DFT results

## Mn2I3Br3 in Pm
r²SCAN+U+rVV10 results
absolute local spin moment on Mn including SOC: 4.42 Bohr magnetons
absolute local spin moment on I including SOC: 0.17 Bohr magnetons
net μ_spin (SOC): 8.63 μB per formula unit

## Co₃SiW₂ Laves phase
DFT (r2SCAN) results
absolute local spin moment on Co including SOC: 0.25 Bohr magnetons
net μ_spin (SOC): 0.85 μB per formula unit

## Au₁₄CrGe in Amm2
DFT (r2SCAN) results
absolute local spin moment on Cr including SOC: 3.80 Bohr magnetons

## Ir₂Ti₃V in Pmmm
DFT (r2SCAN) results
absolute local spin moment on V including SOC: 1.26 Bohr magnetons